{"formula": "(105)-oriented Ga8Cu2La surface", "sg": "I4/mmm", "xc": "r²SCAN", "work function Φ [eV]": 4.27}
{"formula": "(-111)-oriented RuP surface", "sg": "P-1", "xc": "r²SCAN", "work function Φ [eV]": 5.17}
{"formula": "Ta3Re2B2", "sg": "Cmmm", "case": "(101) surface", "xc": "r²SCAN", "work function Φ [eV]": 4.85}
{"formula": "Na2AgAl4Ge2", "sg": "I4/mmm", "case": "(001) surface", "xc": "r²SCAN", "work function Φ [eV]": 2.32}
{"formula": "(001)-oriented Cu4HfSi2 surface", "sg": "P42/mnm", "xc": "r²SCAN", "work function Φ [eV]": 4.69}
{"formula": "(011)-oriented CdCsTe2 surface", "sg": "P21/c", "xc": "r2SCAN+rVV10", "work function Φ [eV]": 3.45}
{"formula": "(113)-oriented V2TaP surface", "sg": "Cmcm", "xc": "r²SCAN", "work function Φ [eV]": 4.05}
{"formula": "(130)-oriented FeMo8Ta surface", "sg": "P4/m", "xc": "r²SCAN", "work function Φ [eV]": 3.79}
{"formula": "(110)-oriented half-Heusler InLiSi surface", "xc": "r2SCAN+rVV10", "work function Φ [eV]": 3.84}
{"formula": "YZn2Ga", "sg": "Cmcm", "case": "(111) surface", "xc": "r²SCAN", "work function Φ [eV]": 4.04}
{"formula": "omega-Zr", "sg": "P6/mmm", "case": "(30-31) surface", "xc": "r2SCAN+D4", "work function Φ [eV]": 3.24, "measured": "Zr (P63/mmc): work function = 3.93 eV (mean of literature values)"}
{"formula": "(11-20)-oriented IrLi2Si3 surface", "sg": "P63/mmc", "xc": "r²SCAN", "work function Φ [eV]": 4.24}
{"formula": "(30-31)-oriented GaCu3 surface", "sg": "P63/mmc", "xc": "r²SCAN", "work function Φ [eV]": 4.68}
{"formula": "(01-11)-oriented Nb2ScN2H surface", "sg": "P-3m1", "xc": "r²SCAN", "work function Φ [eV]": 3.07}
{"formula": "(170)-oriented AlWB surface", "sg": "Cmcm", "xc": "r²SCAN", "work function Φ [eV]": 4.43}
{"formula": "(001)-oriented Pt2PI surface", "sg": "P-4m2", "xc": "r²SCAN", "work function Φ [eV]": 5.15}